Ca2MgSbBi (Cmc2_1) / DFT-PBEsol / bulk modulus: 36 GPa
CaZnO2 (R-3m) / DD-r²SCANH / calculated band gap: 4.95 eV